{"compound": "Cd2AsCl(11-20) slab", "space_group": "P3m1", "system": "4.5 Å thick film", "method": "r2SCAN meta-GGA", "remark": "doubtful: it includes the strain energy of another functional's geometry", "surface formation energy [J/m2]": 0.14}
{"compound": "Zr2TiN3", "space_group": "Immm", "system": "(001) surface, 14.1 Å film", "method": "DFT (PBEsol)", "N(E) within ~0.2 eV of EF [states/eV per atom]": 0.472}
{"compound": "SnGeSi4O12", "space_group": "C222", "method": "MACE-MPA-0 (machine-learned potential)", "remark": "doubtful: the cell and its end members may not have kept one structure", "ΔE_mix vs. C222 GeSi2O6 and C222 SnSi2O6 [meV/atom]": 1.586}
{"compound": "LiBiO3(11-20) slab", "space_group": "R-3c", "system": "8.2 Å thick film", "method": "DFT (PBEsol)", "ionization energy [eV]": 7.40}